DFT results

W4V2C3N3 [P3m1] by GGA-PBEsol -> E_form -0.49 eV/atom
Ga3BN2P2 [P3m1] by GGA-PBEsol -> E_form -0.30 eV/atom